B3LYP-D4/C-PCM gives the fourth transition state in the aqueous cleavage of the Ge-O bond of GeCl3-OGeH3 (a cluster model of GeO2) by water (3 further explicit waters, in pure water, associative path; at this point: Ge-O breaks) (remark: the vibrations don't confirm a saddle) a Ge-O distance (bond to the leaving group) of 2.572 Å and a magnitude of the imaginary frequency of 9 cm-1. a collision-limit estimate on ωB97M(2)//PBE0-D3(BJ) gives the gas-phase reaction Pd(nacnac)2 → Pd(nacnac) + nacnac (nacnac: N,N'-dimethyl-2,4-pentanediiminato) (remark: not checked against measurements) a log10 of an upper bound on the high-pressure rate constant in s⁻¹ (200 °C) of -13.4, a log10 of an upper bound on the high-pressure rate constant in s⁻¹ (300 °C) of -7.0 and a log10 of an upper bound on the high-pressure rate constant in s⁻¹ (400 °C) of -2.5. ωB97X-D3(BJ) gives gaseous RuO2Br⁺ (triplet, cation of: bromodioxoruthenium) (remark: a ground state's spin is unsure) a harmonic wavenumber (mode 1 of 6 in ascending order) of 89 cm-1, a harmonic wavenumber (mode 2 of 6 in ascending order) of 149 cm-1, a harmonic wavenumber (mode 3 of 6 in ascending order) of 282 cm-1, a harmonic wavenumber (mode 4 of 6 in ascending order) of 361 cm-1, a harmonic wavenumber (mode 5 of 6 in ascending order) of 995 cm-1 and a harmonic wavenumber (mode 6 of 6 in ascending order) of 1102 cm-1. DFT-r2SCAN predicts that a Ti atom (bonded to 1 O at 2.00 Å and 5 N at 2.08 to 2.28 Å; in the electrode's outer plane) in a stack of amorphous SiO2 between TiN(001) electrodes with 1.7 more O per nm² (remark: one small model of the interface) has a Bader charge of Ti (ground state) of 2.02 e. DFT (LDA) predicts that ferroelectric Pca21-phase HfO2 with uncompensated V_O (3.12% of O sites) (Hf32O62 cell, energetically most favorable orientation of this phase when held to the polar phase's (001) plane at 0% equibiaxial strain) (remark: not checked against measurements) has a shortest edge of the pseudocubic cell of 4.974 Å, a middle edge of the pseudocubic cell of 4.976 Å and a longest edge of the pseudocubic cell of 5.182 Å. r2SCAN + T-matrix and Boltzmann transport predicts that P on N's site in wurtzite InN [P63mc] (neutral, 1e20 defects/cm³) (remark: this method missed its lab check) has a mean phonon-defect scattering rate (0.5 THz) of 0.0094 ns⁻¹, a mean phonon-defect scattering rate (1 THz) of 0.24 ns⁻¹, a mean phonon-defect scattering rate (1.5 THz) of 2.6 ns⁻¹, a mean phonon-defect scattering rate (2 THz) of 30 ns⁻¹, a mean phonon-defect scattering rate (3 THz) of 45 ns⁻¹ and a mean phonon-defect scattering rate (4 THz) of 34 ns⁻¹. DD-PBE0 gives the peroxide state of self-trapped holes (charge +2) in amorphous In-Ga oxide with cation ratio In:Ga = 1:1 (within a few Å of a VBM O site (initial bond lengths: O–Ga 1.82 and 1.88 Å, O–In 2.26 Å), EF = E_CBM, vs. pristine film) (remark: a learned potential made the glass; not checked against measurements, and a related check on crystals missed; one site in one model) a formation energy (charge +2) of 4.59 eV. harmonic transition-state theory on r2SCAN+rVV10//rev-vdW-DF2 gives the reaction Pt(CH3)(Cp)* → Pt(CH3)* + (Cp)* on Si-terminated PtSi(011) (axes b < a < c) (remark: the same calculation in rev-vdW-DF2 missed its lab check on barriers; the surface itself rearranges) a log10 of the forward rate constant in s⁻¹ (200 °C) of 9.1, a log10 of the forward rate constant in s⁻¹ (300 °C) of 10.0 and a log10 of the forward rate constant in s⁻¹ (400 °C) of 10.7. harmonic transition-state theory on optB88-vdW//rev-vdW-DF2 predicts that the reaction Nb(CH3)3Cl2* + H* → Nb(CH3)2Cl2* + CH4* on Si-terminated NbSi2(10-12) (remark: the same calculation in rev-vdW-DF2 missed its lab check on barriers) has a log10 of the forward rate constant in s⁻¹ (200 °C, per site at unit coverages) of 4.9, a log10 of the forward rate constant in s⁻¹ (300 °C, per site at unit coverages) of 6.4 and a log10 of the forward rate constant in s⁻¹ (400 °C, per site at unit coverages) of 7.5. optB88-vdW//r2SCAN+rVV10 predicts that the reaction [C4H7O]* + Ru(PhEt)(Et-chd) → [C4H7O]Ru(PhEt)* + Et-chd (Ru(PhEt)(Et-chd) = (1-ethyl-1,4-cyclohexadiene)(ethylbenzene)ruthenium) at a full inhibitor layer of butanal (bound by butanal → C4H7O* + ½ H2; 3.8 per nm²), less one molecule per cell, on bare Ru(0001) surface (supercell area of 1.57 nm²) (remark: not checked against measurements; from a constrained structure, not a true saddle) has a transition-state energy (relative to the separated reactants) of 0.56 eV and an activation barrier (from the adsorbed state) of 1.66 eV. PBE0-D3(BJ)//ωB97X-D3(BJ) predicts that the gas-phase dissociative ionization e⁻ + Al(nBu)Cl2 → AlCl2⁺ + nBu + 2 e⁻ (remark: not checked against measurements) has a thermochemical threshold energy at 0 K of 11.23 eV. DFT-r2SCAN predicts that diffusion of the Mo vacancy along the coincidence interface of tetragonal MoSi2(110) with Si-terminated 3C-SiC(111) (4:9 lattice match, 0.1° rotation, strains of -2% and -2.3% in SiC) (remark: this method missed its lab check; an idealized interface; may depend on the cell's width) has a segregation energy from the same defect in bulk MoSi2 (negative if bound) of -1.60 eV. RPBE//r2SCAN+rVV10 gives the etch step (*Cl)2(*O)3AlCl → the surface without it + AlCl3(g) (AlCl3 leaving; once the site has reacted with 3 HCl) on clean α-Al2O3(0001) (cell area 1.37 nm²) (remark: not checked against measurements) a reaction energy (to the separated products) of 4.36 eV. HSE06 on r2SCAN geometries predicts that an O atom (bonded to 3 Ga; 3.93 Å from the defect) at an O vacancy (charge 0; the missing O was bonded to 3 Ga; nearest metals Ga at 1.4 Å, Ga at 1.6 Å, Ga at 2.1 Å, Ga at 3.0 Å and Ga at 3.4 Å) in amorphous Ga2O3 (remark: such values missed their lab check; a learned potential made the glass) has a quadrupole coupling C_Q of ¹⁷O of 4.39 MHz. DFT-r2SCAN predicts that an O atom (neighbours Ga at 1.95 Å (which has 5 O), Ga at 2.09 Å (5 O), In at 2.13 Å (4 O), In at 2.32 Å (6 O); 2.85 Å from the defect) at interstitial H (charge -1; as H on metal; nearest metals In at 1.8 Å, In at 2.6 Å, In at 3.2 Å, In at 3.4 Å and Ga at 3.4 Å) in amorphous In-Ga-Zn-O (In:Ga:Zn = 1:2:1) (remark: such values missed their lab check; a learned potential made the glass; usually not the lowest form at this charge) has a quadrupole coupling C_Q of ¹⁷O of -2.88 MHz and a field-gradient asymmetry η of 0.33. r2SCAN+rVV10 gives monolayer 1T-SnS2 (remark: a thin slab's edges, which may be those of its other face) a valence band maximum relative to the vacuum level of -7.12 eV and a conduction band minimum relative to the vacuum level of -5.16 eV. harmonic transition-state theory on RPBE//rev-vdW-DF2 predicts that the reaction CH3NCH* → CH3NC* + H* on Al-terminated γ-TiAl(110) has a log10 of the forward rate constant in s⁻¹ (200 °C) of 11.7, a log10 of the forward rate constant in s⁻¹ (300 °C) of 12.0, a log10 of the forward rate constant in s⁻¹ (400 °C) of 12.2 and a log10 of the backward rate constant in s⁻¹ (300 °C, per site at unit coverages) of 7.6. PBE0-D3(BJ) on r2SCAN+rVV10 geometries predicts that the reaction Si-C + HCl → Si-Cl + H-C of one molecule with one Si-C bond in a-SiCN:H with 39 at.% H (modeled as Si36N22C28H54) (at one 1.89 Å bond picked for a low transition state and for a low product, with the attacked Si bonded to 1 H, 1 N and 2 C, and the leaving C to 1 H and 3 Si at angles of 90°, 110° and 146° to the bond) (remark: barely checked against measurements; the glass is a bond-switching model; probably about 0.2 eV too low, to judge by coupled cluster on molecules; the highest of 2 saddles) has a transition-state energy (relative to the free gas and the empty glass) of 0.45 eV and an activation barrier (from the molecule's lowest state beside the bond) of 0.90 eV. HSE06 on r2SCAN geometries gives a Ga atom (neighbours O at 1.84, 1.86, 1.87 and 1.89 Å; nearest metal Ga at 3.00 Å; 4.53 Å from the defect) at an O vacancy holding one H (charge 0; as H on metal; the missing O was bonded to 3 Ga; nearest metals Ga at 1.7 Å, Ga at 2.2 Å, Ga at 2.4 Å, Ga at 3.1 Å and Zn at 3.5 Å) in amorphous Ga-Zn oxide (Ga:Zn = 5:1) (remark: not checked against measurements; a learned potential made the glass; this method's Ga and In couplings were 30 to 70% too small in two measured radicals; the isotropic part lacks core polarization; this form is never the stable one in HSE06) an isotropic ⁶⁹Ga hyperfine coupling of 83.0 MHz, a principal ⁶⁹Ga hyperfine value (smallest in size) of 79.0 MHz, a principal ⁶⁹Ga hyperfine value (middle in size) of 79.0 MHz and a principal ⁶⁹Ga hyperfine value (largest in size) of 89.0 MHz. HSE06 on r2SCAN geometries gives an In atom (bonded to 5 O; to 6 O without the defect; 3.43 Å from the defect) at an O vacancy holding two H (charge 0; as two H on metals; the missing O was bonded to 1 In, 1 Ga and 2 Zn; nearest metals Ga at 1.9 Å, Zn at 2.1 Å, Zn at 3.1 Å, In at 3.3 Å and In at 3.4 Å) in amorphous InGaZnO4 (cooled at 270 K/ps) (remark: such values missed their lab check, which had only other elements; a learned potential made the glass; includes a lasting rearrangement of the glass) a quadrupole coupling C_Q of ¹¹⁵In of 278 MHz. HSE06 on r2SCAN geometries predicts that an O atom (bonded to 3 In; 1.99 Å from the defect) at interstitial H (charge +1; as a hydroxyl; nearest metals In at 2.7 Å, In at 2.8 Å, In at 3.1 Å, In at 3.2 Å and In at 3.2 Å) in amorphous form of In2O3 (remark: such values missed their lab check; a learned potential made the glass; includes a lasting rearrangement of the glass) has a quadrupole coupling C_Q of ¹⁷O of 3.72 MHz. non-spin-polarized r2SCAN+rVV10//rev-vdW-DF2 predicts that the reaction CO* → C* + O* on TiN(100) (remark: the same calculation in rev-vdW-DF2 missed its lab check; these minima needn't be the lowest) has a forward barrier from the local minimum just before the transition state of 0.899 eV and a reverse barrier from the local minimum just after the transition state of 0.612 eV. DFT-r2SCAN gives SiGe (F-43m) with Bi on 3.7% of the Ge sites (8.7×10²⁰ cm⁻³) (ordered alloy, periodic array of neutral dopants, at the undoped r2SCAN lattice, no spin-orbit coupling) (remark: not checked against measurements) a band velocity relative to the undoped band's (corrected for the array's band folding, at the Fermi surface) of 1, a spectral weight kept by the unfolded band (at the Fermi surface) of 94 %, a share of the band on Bi (at the Fermi surface) of 5.3 % and a share of the band on the replaced atom before doping (at the Fermi surface) of 2.0 %. one-shot HSE06 on r2SCAN+rVV10 orbitals and geometries predicts that a polar o-phase (Pca21) HfO2 (111) film with 5 layers of metal ions and vacuum on both sides (c-axis polarization, 3 H2O added to each side of the slab, in-plane cell area 45 Å²) (remark: not checked against measurements; sensitive to the arrangement of H; the k-mesh can miss a band edge) has an ionisation energy (polarization's positive face) of 5.68 eV, an ionisation energy (polarization's negative face) of 7.77 eV, an electron affinity (polarization's positive face) of 0.91 eV, an electron affinity (polarization's negative face) of 3.01 eV and a theoretical band gap (counting any surface states) of 4.76 eV. HSE06 (relaxed in HSE06) + transition-state theory with r2SCAN prefactors gives hydrogen interstitial defect in amorphous In-Ga-Zn oxide of metal composition In:Ga:Zn = 5:1:6 (average over samples) (remark: a learned potential made the glass; the activation energy is too high, to judge by measurements) a log10 of the defect's diffusivity in cm²/s (at 100 °C, Fermi level at the conduction band minimum, with trapping at charge -1) of -15.9, a log10 of the defect's diffusivity in cm²/s (at 200 °C, Fermi level at the conduction band minimum, with trapping at charge -1) of -12.8, a log10 of the defect's diffusivity in cm²/s (at 300 °C, Fermi level at the conduction band minimum, with trapping at charge -1) of -10.9 and a log10 of the defect's diffusivity in cm²/s (at 400 °C, Fermi level at the conduction band minimum, with trapping at charge -1) of -9.5. harmonic transition-state theory on rev-vdW-DF2 predicts that OC(O)CFO(a) → OC(O)CO(a) + F(a) on the Cu(111) facet (remark: this method missed its lab check on barriers) has a log10 of the forward rate constant in s⁻¹ (200 °C) of 1.9, a log10 of the forward rate constant in s⁻¹ (300 °C) of 3.8, a log10 of the forward rate constant in s⁻¹ (400 °C) of 5.1 and a log10 of the backward rate constant in s⁻¹ (300 °C, per site at unit coverages) of 7.9. r2SCAN-D4//ωB97X-D3(BJ) gives the gas-phase dissociative electron attachment e⁻ + AlH(NEt2) → AlH + NEt2⁻ (remark: not checked against measurements) a thermochemical threshold energy at 0 K of 1.97 eV. PBEsol ΔSCF on r2SCAN+rVV10 geometries predicts that an O atom (bonded to H and C) of intact adsorbed HCOOH on SiO2 (amorphous, dried, strained and exposed Si, free OH: 1.4/nm²) (θ = 0.69 nm⁻²) (remark: its lab check passed, but had no case like this; one small patch, and a learned potential made the glass; the surface is metastable, as it has a lower form; at best metastable, as a reacted form is lower; less sure, as electrons probably drifted into a level that the hole pulls down) has a core-level O 1s binding energy (from the vacuum level of the adsorbate-free surface, calibrated to one measured line) of 542.48 eV and a core-level O 1s binding-energy shift (relative to the substrate's own line) of 4.30 eV. RPBE//r2SCAN+rVV10 predicts that the etch step (*Ge)2(*GeH)GeH + H2O(g) + H2O(g) → (*Ge)(*GeH)GeH(OH) + *GeH + H2O(g) (H2O breaking the Ge-Ge back bond, with a second H2O as the proton's relay) on Ge(100)-(2×1), with one H on each dimer atom (1.28 nm² cell) (remark: r2SCAN+rVV10 missed its lab check on barriers) has an activation barrier (from the adsorbed state) of 1.98 eV, a transition-state energy (relative to the separated reactants) of 2.07 eV, a reverse barrier (from the adsorbed products) of 0.98 eV and an overall barrier (largest rise from any state to a later one, desorption included) of 2.07 eV. B2GP-PLYP-D3(BJ)//ωB97X-D3(BJ) gives the gas-phase dissociative electron attachment e⁻ + ZnEt(OSiMe3) → Zn(OSiMe3) + C2H5⁻ (remark: not checked against measurements) a thermochemical threshold energy at 0 K of 3.28 eV. r2SCAN+rVV10 predicts that a shorted capacitor of wurtzite Al0.67Sc0.33N (0001) between Al(111) electrodes (8 cation planes thick, ordered alloy with zigzag chains of the rarer cation, fcc Al strained to fit the film, abrupt single-domain model, with 1/3 F added for each outermost cation at its top interface, polarized toward the top interface) (remark: not checked against measurements; an electrode reconstructed; an electrode reconstructed in the reference capacitor) has a shift of the top interface's electron barrier from the stoichiometric interface's of -0.44 eV. rev-vdW-DF2 gives the reaction Ir(MeCp)(chd)* → Ir(MeCp)* + chd* on Ir(211) (chd: 1,3-cyclohexadiene) (remark: this method missed its lab check; DFT didn't follow the whole path; an earlier saddle may be higher) an activation barrier from the adsorbed reactant of 0.53 eV and an energy of the transition state relative to the gas-phase reactant of -4.37 eV.